DFT results

With HISS, we obtain for a Si DB (N_3 back-bonds) with added Br near the SiO2/Si3N4 interface (z = 6.8 Å into amorphous Si3N4, with z = 0 at interface 1) (remark: one site in one model; shallow levels aren't counted; a lower structure may be missing; the passivant doesn't stay bonded at the defect; the defect moves or rebonds away from this site; a nearby site is lower; a lower state of another sort isn't counted; its rebonding leaves an atom further out short of a bond) a stable charge with the Fermi level at the VBM of amorphous Si3N4 of 2 e and a stable charge with the Fermi level at the CBM of amorphous Si3N4 of 0.00 e.